Computed values

Task: estimate the r²SCAN result for an O atom (neighbours Ga at 1.90 Å (which has 4 O), Ga at 1.94 Å (4 O), Ga at 1.98 Å (5 O); 1.47 Å from the defect) at an O vacancy (charge +2; the missing O was bonded to 4 Ga; nearest metals Ga at 2.1 Å, Ga at 2.1 Å, Ga at 2.3 Å, Ga at 2.4 Å and Ga at 3.1 Å) in non-crystalline Ga2O3 (remark: such values missed their lab check; a learned potential made the glass).
Answer: quadrupole coupling C_Q of ¹⁷O 5.73 MHz and field-gradient asymmetry η 0.58

Task: estimate the LAK on r2SCAN geometries result for an O atom (bonded to 3 In and 1 Zn; 2.61 Å from the defect) at interstitial H (charge -1; as H on metal; nearest metals In at 1.8 Å, Ga at 1.9 Å, Ga at 2.7 Å, Ga at 3.2 Å and In at 3.2 Å) in amorphous oxide with a metal composition of In:Ga:Zn = 2:1:1 (remark: such values missed their lab check; a learned potential made the glass; the structure isn't a minimum in HSE06; usually not the lowest form at this charge; includes a lasting rearrangement of the glass).
Answer: quadrupole coupling C_Q of ¹⁷O 2.27 MHz

Q: What does r²SCAN give for an O atom (bonded to 2 Ga and 1 Zn at 1.82 to 1.97 Å) (the lower in coupling of 2 such) in amorphous gallium zinc oxide with an atomic Ga:Zn ratio of 5:1 (pristine, quenched model 4) (remark: such values missed their lab check; a learned potential made the glass)?
A: The quadrupole coupling C_Q of ¹⁷O is 5.21 MHz and the field-gradient asymmetry η is 0.52.

Task: estimate the LAK on r2SCAN geometries result for an O atom (bonded to 3 In and 1 Zn; 3.22 Å from the defect) at interstitial H (charge +1; as a hydroxyl; nearest metals Ga at 2.5 Å, In at 2.7 Å, Ga at 2.9 Å, In at 3.1 Å and Zn at 3.1 Å) in amorphous InGaZnO4 (cooled at 3 K/ps) (remark: such values missed their lab check; a learned potential made the glass).
Answer: quadrupole coupling C_Q of ¹⁷O -1.31 MHz

Task: estimate the LAK on r2SCAN geometries result for an O atom (bonded to 2 In, 1 Ga and 1 Zn; 3.15 Å from the defect) at an O vacancy (charge +2; the missing O was bonded to 1 In, 1 Ga and 2 Zn; nearest metals Zn at 2.2 Å, Ga at 2.3 Å, Zn at 2.4 Å, In at 2.6 Å and Zn at 3.4 Å) in amorphous In-Ga-Zn oxide (In:Ga:Zn = 2:1:3) (remark: such values missed their lab check; a learned potential made the glass).
Answer: quadrupole coupling C_Q of ¹⁷O 2.67 MHz

Q: What does r²SCAN give for an O atom (bonded to 3 In and 1 Zn; 3.31 Å from the defect) at an O vacancy holding one H (charge -1; as H on metal; the missing O was bonded to 1 Ga and 3 Zn; nearest metals Zn at 1.7 Å, Ga at 2.1 Å, Zn at 2.5 Å, Zn at 2.8 Å and In at 2.8 Å) in amorphous oxide with a metal composition of In:Ga:Zn = 2:1:2 (remark: such values missed their lab check; a learned potential made the glass; it may ionize in a larger cell; metals trap two of the electrons, and in HSE06 such forms are almost never as stable as charge +1)?
A: The quadrupole coupling C_Q of ¹⁷O is -2.61 MHz and the field-gradient asymmetry η is 0.64.

Q: What does HSE06 on r2SCAN geometries give for an O atom (bonded to 2 In and 2 Zn; to 4 Zn without the defect; 1.55 Å from the defect) at an O vacancy with one H 4.2 Å away (charge +1; as H on metal; the missing O was bonded to 3 In and 1 Zn; the metals nearest to the vacant site are In at 2.0 Å, In at 2.3 Å, In at 2.5 Å, Zn at 2.6 Å and Zn at 2.6 Å) in amorphous indium zinc oxide with an atomic In:Zn ratio of 1:1 (remark: such values missed their lab check; a learned potential made the glass)?
A: The quadrupole coupling C_Q of ¹⁷O is -2.02 MHz.

Q: What does HSE06 on r2SCAN geometries give for an O atom (bonded to 3 In and 1 Ga at 1.88 to 2.34 Å) in amorphous oxide with a metal composition of In:Ga:Zn = 5:1:6 (pristine, quenched model 7) (remark: such values missed their lab check; a learned potential made the glass)?
A: The quadrupole coupling C_Q of ¹⁷O is 3.72 MHz.

Task: estimate the LAK on r2SCAN geometries result for an O atom (bonded to 1 In and 3 Zn; 3.80 Å from the defect) at an O vacancy holding one H (charge +1; as H on metal; the missing O was bonded to 3 In and 1 Zn; nearest metals In at 2.0 Å, In at 2.3 Å, Zn at 2.6 Å, In at 2.7 Å and In at 3.6 Å) in amorphous indium zinc oxide with an atomic In:Zn ratio of 1:3 (remark: such values missed their lab check; a learned potential made the glass).
Answer: quadrupole coupling C_Q of ¹⁷O 3.47 MHz

Q: What does r²SCAN give for an O atom (bonded to 3 In and 1 Zn; 3.34 Å from the defect) at interstitial H (charge -1; as a hydroxyl; nearest metals Zn at 2.5 Å, Zn at 2.7 Å, In at 2.8 Å, In at 2.8 Å and In at 2.9 Å) in amorphous indium zinc oxide with an atomic In:Zn ratio of 5:1 (remark: such values missed their lab check; a learned potential made the glass; it may ionize in a larger cell; metals trap two of the electrons, and in HSE06 such forms are almost never as stable as charge +1)?
A: The quadrupole coupling C_Q of ¹⁷O is 2.33 MHz and the field-gradient asymmetry η is 0.73.

Task: estimate the r²SCAN result for an O atom (bonded to 4 Zn; 3.09 Å from the defect) at an O vacancy holding one H (charge +1; as H on metal; the missing O was bonded to 1 Ga and 2 Zn; nearest metals Ga at 1.8 Å, Zn at 1.9 Å, Zn at 2.4 Å, Zn at 3.3 Å and Zn at 3.6 Å) in amorphous Ga-Zn oxide (Ga:Zn = 1:5) (remark: such values missed their lab check; a learned potential made the glass).
Answer: quadrupole coupling C_Q of ¹⁷O -1.34 MHz and field-gradient asymmetry η 0.52

Task: estimate the LAK on r2SCAN geometries result for an O atom (bonded to 4 In; 3.52 Å from the defect) at an O vacancy holding two H (charge 0; as two H on metals; the missing O was bonded to 4 In; nearest metals In at 1.7 Å, In at 2.4 Å, In at 2.4 Å, In at 2.8 Å and Zn at 3.7 Å) in amorphous In-Zn oxide (In:Zn = 2:1) (remark: such values missed their lab check; a learned potential made the glass; includes a lasting rearrangement of the glass).
Answer: quadrupole coupling C_Q of ¹⁷O -2.13 MHz